{"formula": "MFM capacitor at V = 0 (film: Pca21 HfO2 (001), both electrodes: Mo (110))", "case": "8 cation planes thick, bcc Mo strained to fit the film, abrupt single-domain model, polarization counted from cubic fluorite, with 1/2 N added for each outermost cation at its top interface, polarized away from the top interface", "xc": "PBEsol with a finer k-mesh on r2SCAN+rVV10 geometries", "remark": "not checked against measurements; includes any change in the interface's reconstruction", "energy relative to the stoichiometric interface (N2 reference at 0 K, uncorrected) [eV per N added]": -1.97}
{"formula": "(0001)-oriented wurtzite-type Al0.67Sc0.33N between Ru(0001) electrodes at zero bias", "case": "8 cation planes thick, ordered alloy with zigzag chains of the rarer cation, hcp Ru strained to fit the film, abrupt single-domain model, with 2/3 N added for each outermost cation at its top interface, polarized toward the top interface", "xc": "LDA on r2SCAN+rVV10 geometries", "remark": "not checked against measurements; includes any change in the interface's reconstruction", "energy relative to the stoichiometric interface (N2 reference at 0 K, uncorrected) [eV per N added]": -1.50}